DFT results

At the r2SCAN+U level, Mg₃Ni₃PtO₈ (space group R3̄m, rhombohedral) shows an electron density of states mass of 1.8 m_e, an effective density of conduction states at 300 K of 6.1e+19 per cm³, a distance to the next conduction band of its spin of 0.55 eV, a hole mass of 2.8 m_e, a hole density of states mass of 6.2 m_e and an effective density of valence states at 300 K of 3.9e+20 per cm³. According to DFT (r2SCAN), FeIr3 (space group Imm2) has an electrons per atom (filled shells, Fe 3d) of 6.5, a band centre from the Fermi level (filled shells, Fe 3d) of -3.63 eV, an electrons per atom (filled shells, Ir 5d) of 7.9 and a band centre from the Fermi level (filled shells, Ir 5d) of -3.92 eV. At the DFT (r2SCAN) level, Y₃Fe₈Co (space group R3̄m, rhombohedral) shows an elastic constant (C11) of 182 GPa, an elastic constant (C12) of 70.4 GPa, an elastic constant (C13) of 77.1 GPa, an elastic constant (C33) of 220 GPa, an elastic constant (C44) of 53.3 GPa and an elastic constant (C14) of 6.6 GPa. According to DFT (r2SCAN), letovicite (N₃H₁₃S₂O₈) has a r2SCAN gap without the coupling of 6.23 eV. At the r2SCAN+rVV10 level, RbTeSe (space group C2, monoclinic) shows a nearest neighbours (Te–Se) of 2.55 Å and a nearest neighbours (Rb–Se) of 3.46 Å. According to r2SCAN shifted to the HSE06 gap with spin–orbit coupling, Li₂PaF₇ (space group C2/c, monoclinic) has a refractive index at long wavelengths of 1.57, an electronic permittivity of 2.47, a refractive index at 589 nm of 1.59, a birefringence at long wavelengths of 0.013, a birefringence at 589 nm of 0.014 and a Abbe number of 53. According to r2SCAN+rVV10, C₄H₆ClLiN₂ (space group Pca2₁, orthorhombic) has an electrons per atom (filled shells, Cl 3p) of 5.8 and a band centre from the valence band top (filled shells, Cl 3p) of -0.64 eV. According to DFT (r2SCAN), Zr₅TaFe₄ (space group P4/mmm, tetragonal) has a states at the Fermi level of 0.68 per eV per atom. According to hybrid DFT (HSE06), rock-salt CaO (space group Fm-3m) has a computed band gap of 5.31 eV. Measurements on it find a band gap of 7.0 eV. According to r2SCAN+U, Bi₂CoPtO₈ (space group Cmmm, orthorhombic) has an elastic constant (C11) of 356 GPa, an elastic constant (C12) of 23.4 GPa, an elastic constant (C13) of 93.8 GPa, an elastic constant (C22) of 334 GPa, an elastic constant (C23) of 146 GPa and an elastic constant (C33) of 352 GPa. According to hybrid DFT (HSE06), C16H10BrF3N2O (space group P-1) has a computed band gap of 4.15 eV. According to DFT (r2SCAN), PuAl₄ (space group Imma, orthorhombic) has an elastic constant (C11) of 146 GPa, an elastic constant (C12) of 47.5 GPa, an elastic constant (C13) of 46.5 GPa, an elastic constant (C22) of 129 GPa, an elastic constant (C23) of 28.7 GPa and an elastic constant (C33) of 192 GPa.